Calculated properties

We ran LDA on the tetragonal MnFe<sub>2</sub>CoPt<sub>2</sub>(110) surface (space group P4mm) (slab thickness = 5.6 Å) (remark: doubtful: it includes the strain energy of another functional's geometry) and found that its surface energy γ is 3.21 J/m2.

We ran r2SCAN on the hexagonal LaSeF(11-20) surface (space group P6<sub>3</sub>/mmc) (slab thickness = 4.2 Å) and found that its surface energy γ is 0.58 J/m2.

We ran r2SCAN on the cubic TaW(311) surface (space group Fd-3m) (slab thickness = 7.7 Å) and found that its surface energy γ is 3.56 J/m2.

We ran r²SCAN+SOC on the (001) surface of SrPtIn (space group P213) (7.0 Å film) (remark: doubtful: it includes the strain energy of another functional's geometry) and found that its surface energy γ is 0.81 J/m2.

When the orthorhombic RuCrP<sub>2</sub>(110) surface (space group Pmc2<sub>1</sub>) (slab thickness = 8.1 Å) is calculated with SevenNet-l3i5 (machine-learned potential), the surface energy γ is 1.46 J/m2.

We ran r2SCAN on the tetragonal CaCuAs(110) surface (space group I4<sub>1</sub>md) (slab thickness = 7.2 Å) and found that its surface energy γ is 0.84 J/m2.

When the (110) surface of NbMo2Pt (space group Ama2) (4.1 Å film) is calculated with r2SCAN, the surface energy γ is 2.68 J/m2.

When the tetragonal CoNiCu(100) surface (space group P4/nmm) (slab thickness = 6.2 Å) is calculated with rev-vdW-DF2 (remark: doubtful: it includes the strain energy of another functional's geometry), the surface energy γ is 2.39 J/m2.

We ran LDA on the monoclinic NiAuSn<sub>6</sub>(110) surface (space group C2/m) (slab thickness = 9.9 Å) (remark: doubtful: it includes the strain energy of another functional's geometry) and found that its surface energy γ is 0.71 J/m2.

When the trigonal CoPtNi<sub>2</sub>Si<sub>5</sub>(11-20) surface (space group P3m1) (slab thickness = 7.5 Å) is calculated with LDA (remark: doubtful: it includes the strain energy of another functional's geometry), the surface energy γ is 1.80 J/m2.

When the hexagonal ScNiSn(10-10) surface (space group P-62m) (slab thickness = 18.5 Å) is calculated with r2SCAN, the surface energy γ is 1.58 J/m2.

We ran r2SCAN on the (11-20) surface of RuCo2Ni (space group P-6m2) (5.1 Å film) and found that its surface energy γ is 2.47 J/m2.

When the (10-10) surface of Sc4Pd2AuGa (space group R-3m) (5.4 Å film) is calculated with HSE06 (remark: doubtful: it includes the strain energy of another functional's geometry), the surface energy γ is 1.42 J/m2.

When the monoclinic Y<sub>4</sub>RhNi(001) surface (space group C2/c) (slab thickness = 7.6 Å) is calculated with HSE06 (remark: doubtful: it includes the strain energy of another functional's geometry), the surface energy γ is 1.09 J/m2.

We ran HSE06 on the monoclinic CaTi<sub>2</sub>WO<sub>8</sub>(110) surface (space group C2/m) (slab thickness = 14.1 Å) and found that its surface energy γ is 0.92 J/m2.

When the tetragonal Au<sub>5</sub>Ag<sub>2</sub>Cu(100) surface (space group I4/mmm) (slab thickness = 4.0 Å) is calculated with r2SCAN, the surface energy γ is 1.14 J/m2.